Simulation summary

1. cubic BCo6Hf2 [Fm-3m, cubic]: WC net moment 0.25 μB/atom
2. monoclinic FeIr4 [C2/m, monoclinic], -3% biaxial strain in the (001) plane: PBEsol net moment 0.00 μB/atom
3. tetragonal MoO6Sn2 [P42/mnm, tetragonal]: LAK net moment 0.22 μB/atom
4. FePt6Ni [P4/mmm], +1% biaxial strain in the (001) plane: WC net moment 0.60 μB/atom
5. Sc3CrN4 [P2/c]: HSE06 (remark: not the ground state) net moment 0.38 μB/atom
6. orthorhombic Ba4CoCuSi6 [Fmm2, orthorhombic]: AM05 net moment 0.02 μB/atom
7. tetragonal FeIn3Ir4 [P4/mmm, tetragonal], -1.2% biaxial strain in the (001) plane: GAM (remark: doubtful: it relaxed to a cell whose proportions differ from the given one's by over 8%) net moment 0.59 μB/atom
8. tetragonal Au2Cu2O3 [I41/amd, tetragonal]: r2SCAN (remark: doubtful) net moment 0.28 μB/atom
9. cubic AgNi4Pd [F-43m, cubic], on the lattice of PdCu4Ag: MS-B86bl net moment 0.44 μB/atom
10. Sr3NiO4 [Pm-3m], on the lattice of Sr3PbO4: PBEsol+U net moment 0.25 μB/atom
11. monoclinic CuO2Sn [C2/m, monoclinic]: HSE12 net moment 0.00 μB/atom
12. ScTi4In5 [P4/mmm]: r2SCAN net moment 0.03 μB/atom
13. monoclinic Cl2CrH4O2 [C2/m, monoclinic], spins up-up-down: OFR2 net moment 0.15 μB/atom
14. monoclinic CoN2O8Sr2 [C2/m, monoclinic], at 2 GPa: LDA+U net moment 0.23 μB/atom
15. monoclinic Cl4KOOs [C2/m, monoclinic], +1.6% uniaxial strain along [010], other dimensions held: r²SCAN+D3(BJ) (remark: doubtful: the k-mesh, or the interpolation on it, may be too coarse) net moment 0.14 μB/atom
16. tetragonal Co7IrTi8 [I4/mmm, tetragonal], at 12 GPa: PBEsol net moment 0.27 μB/atom
17. tetragonal Br4Cl2Cs2Ru [I4/mmm, tetragonal]: r2SCAN net moment 0.22 μB/atom
18. W2Fe3P [P63/mmc]: LDA net moment 0.21 μB/atom
19. Co3Ni2 [P-3m1]: LDA (remark: doubtful) net moment 0.14 μB/atom; vs lab value: Co0.6Ni0.4 (alloy, Fm-3m): saturation moment per atom 1.33 μB
20. PbMn2F6 [P-31m], spins ferromagnetic: LAK net moment 1.11 μB/atom
21. cubic Co8In3Mn4Zn [Pm-3m, cubic], -0.5% biaxial strain in the (110) plane: PBEsol net moment 1.02 μB/atom
22. tetragonal Ni8Zr [I4/mmm, tetragonal], spins alternating (001) planes: TASK net moment 0.00 μB/atom
23. CuCo [Pmma]: TM net moment 0.87 μB/atom
24. monoclinic Co5Fe2Ni5 [C2/m, monoclinic], -1% biaxial strain in the (010) plane: PBEsol net moment 1.36 μB/atom
25. tetragonal CrPt12Zn3 [P4/mmm, tetragonal]: r2SCAN net moment 0.17 μB/atom
26. tetragonal Co6PdPt [P4/mmm, tetragonal], +3.6% uniaxial strain along [110]: r²SCAN+rVV10 net moment 1.55 μB/atom
27. orthorhombic MnNi2 [Pnma, orthorhombic]: PBEsol net moment 0.00 μB/atom
28. orthorhombic Co3Mn2Si [Cmmm, orthorhombic]: r2SCAN net moment 1.55 μB/atom
29. monoclinic C12H20CoN2O12 [C2/m, monoclinic], at 0.5 GPa: vdW-DF-C09 net moment 0.06 μB/atom
30. orthorhombic BaCdMnO4 [Fmm2, orthorhombic]: PBEsol (remark: doubtful: it relaxed to a cell whose proportions differ from the given one's by over 8%) net moment 0.00 μB/atom
31. Fe2NiSn3 [Cmmm]: PBEsol net moment 0.46 μB/atom
32. tetragonal CoGdIn5 [P4/mmm, tetragonal]: r2SCAN net moment 1.00 μB/atom